Calculated properties

CuBF4 [#63], fixed NaBF4 cell by DFT (PBE) (remark: doubtful) → mean distance from the Cu site to its 8 nearest neighbours 2.508 Å